1. bare monoclinic ZrO2(-111), C atom (bonded to 3 H and In; C-In 2.19 Å) of intact adsorbed InMe3, coverage 0.75 per nm²: r2SCAN ΔSCF on r2SCAN+rVV10 geometries (remark: not checked against measurements) core-level C 1s binding-energy shift (relative to C bonded to 3 H and In in gaseous InMe3) -0.83 eV, initial-state part of the C 1s shift (relative to C bonded to 3 H and In in gaseous InMe3) 0.41 eV, final-state (screening) part of the C 1s shift (relative to C bonded to 3 H and In in gaseous InMe3) -1.24 eV
2. α-cristobalite SiO2(101) surface with 4.9 single silanol groups per nm², C atom (in C3H9O4Si; bonded to 3 H and C) of the adsorbed product of the step O-SiHMe(OEt)* + O3 → O-SiH(OEt)(OOOMe)* (earlier: SiHMe(OEt)2 binds at O-H and loses OEt as EtOH), surface concentration Γ = 0.61 nm⁻²: PBEsol ΔSCF on r2SCAN+rVV10 geometries (remark: not checked against measurements; the product may have lower forms) core-level C 1s binding-energy shift (relative to C bonded to 3 H and C in gaseous SiHMe(OEt)2) -0.21 eV
3. pristine am-Al2O3 surface, C atom (in C5H7O2; bonded to H and 2 C) of reacted acetylacetone (enol) (split into C5H7O2 (on Al) and H (on O)), surface concentration Γ = 0.90 nm⁻²: r2SCAN ΔSCF on r2SCAN+rVV10 geometries (remark: not checked against measurements; one small patch, and a learned potential made the glass; other products may be lower) core-level C 1s binding-energy shift (relative to C bonded to H and 2 C in gaseous Hacac) 0.41 eV, initial-state part of the C 1s shift (relative to C bonded to H and 2 C in gaseous Hacac) 1.24 eV, final-state (screening) part of the C 1s shift (relative to C bonded to H and 2 C in gaseous Hacac) -0.83 eV
4. clean (111) surface of copper, C atom (bonded to O and 3 C) of intact adsorbed tBuOH, surface concentration Γ = 1.14 nm⁻²: r2SCAN ΔSCF on r2SCAN+rVV10 geometries (remark: not checked against measurements; the hole is probably overscreened in this small cell) core-level C 1s binding-energy shift (relative to C bonded to O and 3 C in gaseous tBuOH, after adding the adsorbate-free surface's work function) -0.42 eV, final-state (screening) part of the C 1s shift (relative to C bonded to O and 3 C in gaseous tBuOH, after adding the adsorbate-free surface's work function) -1.91 eV
5. clean (0001) surface of cobalt, C atom (in CO; bonded to O, and to Co of the surface; one of 2 alike) of the adsorbed product of the step Co(C5H5)(CO)* → Co(C5H5)* + CO* (earlier: CoCp(CO)2 dissociates at its bond to CO), surface concentration Γ = 1.19 nm⁻²: r2SCAN ΔSCF on r2SCAN+rVV10 geometries (remark: not checked against measurements; the product may have lower forms) core-level C 1s binding-energy shift (relative to C bonded to O and Co in gaseous CoCp(CO)2, after adding the adsorbate-free surface's work function) -2.05 eV, initial-state part of the C 1s shift (relative to C bonded to O and Co in gaseous CoCp(CO)2, after adding the adsorbate-free surface's work function) 0.74 eV, final-state (screening) part of the C 1s shift (relative to C bonded to O and Co in gaseous CoCp(CO)2, after adding the adsorbate-free surface's work function) -2.79 eV
6. SiO2 on 4H-SiC(1-100), C atom (bonded to 4 Si at 1.82 to 2.00 Å; 2.0 Å from the defect's centre; 0.3 Å into the 4H-SiC from the interface) at a Si dangling bond (backed by three C) (charge -1; at the interface) in a stack: r2SCAN ΔSCF on HSE06 geometries (remark: atoms' shifts narrowly missed their lab check; one small model of the interface) core-level C 1s binding-energy shift (relative to the mean line inside the 4H-SiC without the defect) -0.85 eV
7. bare Ru(0001), C atom (in C2H6N; bonded to 3 H and N; one of 2 alike) of the adsorbed product of the step Hf(NMe2)4 → Hf(NMe2)3* + NMe2*, coverage 0.99 per nm²: PBEsol ΔSCF on r2SCAN+rVV10 geometries (remark: not checked against measurements; the product may have lower forms) core-level C 1s binding-energy shift (relative to C bonded to 3 H and N in gaseous Hf(NMe2)4, a mean over 8 such atoms, after adding the adsorbate-free surface's work function) -0.52 eV
8. clean GaN(10-10), C atom (in C6H16NSi; bonded to H, 2 C and N; one of 2 alike) of reacted SiH3(NiPr2) (split into C6H16NSi (on Ga and N) and H (on Ga)), surface concentration Γ = 1.01 nm⁻²: r2SCAN ΔSCF on r2SCAN+rVV10 geometries (remark: not checked against measurements; other products may be lower) core-level C 1s binding-energy shift (relative to C bonded to H, N and 2 C in gaseous SiH3(NiPr2)) 0.08 eV, initial-state part of the C 1s shift (relative to C bonded to H, N and 2 C in gaseous SiH3(NiPr2)) 1.41 eV, final-state (screening) part of the C 1s shift (relative to C bonded to H, N and 2 C in gaseous SiH3(NiPr2)) -1.33 eV
9. fluorinated (-111) surface of monoclinic HfO2 with 18.3 F atoms per nm², C atom (bonded to 3 H and N; one of 6 alike) of intact adsorbed SiH(NMe2)3, surface concentration Γ = 0.76 nm⁻²: HSE06 ΔSCF on r2SCAN+rVV10 geometries (remark: not checked against measurements; the surface is metastable, as it has a lower form; a bond of the surface opens) core-level C 1s binding-energy shift (relative to C bonded to 3 H and N in gaseous SiH(NMe2)3) 2.03 eV
10. amorphous Si2N2O with 1.7 NH2, 3.4 OH and 3.4 NH per nm², C atom (in C2HF3O2; bonded to 2 O and C, and to N of the surface) of reacted CF3COOH (inserted into a surface Si-N bond), coverage 0.85 per nm²: PBEsol ΔSCF on r2SCAN+rVV10 geometries (remark: not checked against measurements; one small patch, and a learned potential made the glass; the surface is metastable, as it has a lower form; other products may be lower) core-level C 1s binding-energy shift (relative to C bonded to 2 O and C in gaseous CF3COOH) -1.61 eV
11. (0001) face of beta-Si3N4 bearing 6.0 NH2 and 6.0 NH species per square nanometre, C atom (in a molecule with no bond to the surface; bonded to N and 2 C; C-N 1.35 Å, C-C 1.39 to 1.41 Å) of intact adsorbed benzotriazole, surface concentration Γ = 0.67 nm⁻²: r2SCAN ΔSCF on r2SCAN+rVV10 geometries (remark: not checked against measurements) core-level C 1s binding-energy shift (relative to C bonded to N and 2 C in gaseous benzotriazole, 1.36, 1.39 and 1.41 Å from its heavy neighbours) -1.77 eV, initial-state part of the C 1s shift (relative to C bonded to N and 2 C in gaseous benzotriazole, 1.36, 1.39 and 1.41 Å from its heavy neighbours) -0.87 eV, final-state (screening) part of the C 1s shift (relative to C bonded to N and 2 C in gaseous benzotriazole, 1.36, 1.39 and 1.41 Å from its heavy neighbours) -0.90 eV
12. clean AlN(10-10), C atom (bonded to H and 2 C) of intact adsorbed hexafluoroacetylacetone (enol), surface concentration Γ = 1.08 nm⁻²: r2SCAN ΔSCF on r2SCAN+rVV10 geometries (remark: not checked against measurements; at best metastable, as a reacted form is lower) core-level C 1s binding-energy shift (relative to C bonded to H and 2 C in gaseous Hhfac) -2.15 eV, initial-state part of the C 1s shift (relative to C bonded to H and 2 C in gaseous Hhfac) -0.63 eV, final-state (screening) part of the C 1s shift (relative to C bonded to H and 2 C in gaseous Hhfac) -1.52 eV
13. clean MgO(100), C atom (in a molecule with no bond to the surface; bonded to H, 2 C and Ru; one of 8 alike) of intact adsorbed Ru(EtCp)2, surface concentration Γ = 0.71 nm⁻²: PBEsol ΔSCF on r2SCAN+rVV10 geometries (remark: not checked against measurements) core-level C 1s binding-energy shift (relative to C bonded to H, 2 C and Ru in gaseous Ru(EtCp)2, a mean over 8 such atoms) -0.66 eV
14. clean (111) surface of iridium, C atom (in C2H5N; bonded to 3 H and N) of the adsorbed product of the step NMe2* → MeN=CH2* + H* (earlier: NMe2 is adsorbed alone), surface concentration Γ = 0.98 nm⁻²: r2SCAN ΔSCF on r2SCAN+rVV10 geometries (remark: not checked against measurements; the product may have lower forms) core-level C 1s binding-energy shift (relative to C bonded to 3 H and N in gaseous HNMe2, after adding the adsorbate-free surface's work function) -0.93 eV, initial-state part of the C 1s shift (relative to C bonded to 3 H and N in gaseous HNMe2, after adding the adsorbate-free surface's work function) 1.71 eV, final-state (screening) part of the C 1s shift (relative to C bonded to 3 H and N in gaseous HNMe2, after adding the adsorbate-free surface's work function) -2.64 eV
15. Mo(110)-(2×1)-O (θ = 1/2, 3-fold hollow sites), C atom (in C9H24HfN3; bonded to 2 H, N and C; one of 3 alike) of reacted Hf(NEtMe)4 (split into C9H24HfN3 (on Mo and O) and C3H8N (on Mo)), surface concentration Γ = 0.55 nm⁻²: r2SCAN ΔSCF on r2SCAN+rVV10 geometries (remark: not checked against measurements; other products may be lower; the hole is probably overscreened in this small cell; a charge-transfer final state, so the main line may lie higher) core-level C 1s binding-energy shift (relative to C bonded to 2 H, N and C in gaseous Hf(NEtMe)4, after adding the adsorbate-free surface's work function) 0.22 eV, final-state (screening) part of the C 1s shift (relative to C bonded to 2 H, N and C in gaseous Hf(NEtMe)4, after adding the adsorbate-free surface's work function) -1.20 eV
16. Pt(111) slab with a p(2×2) array of O adatoms in threefold fcc positions (¼ monolayer), C atom (in C9H9O3Ru; bonded to 2 H, C and Ru; C-C 1.43 Å, C-Ru 2.18 Å) of the adsorbed product of the step Ru(dmbd)(CO)3 → C9H9O3Ru* + H* (Ru(dmbd)(CO)3 dissociates at a C-H bond of one of the diene's methyls; dmbd = 2,3-dimethylbutadiene), surface concentration Γ = 0.94 nm⁻²: PBEsol ΔSCF on r2SCAN+rVV10 geometries (remark: not checked against measurements; the program warned about the relaxation's electronic state; the product may have lower forms) core-level C 1s binding-energy shift (relative to C bonded to 2 H, C and Ru in gaseous Ru(dmbd)(CO)3, after adding the adsorbate-free surface's work function) -0.21 eV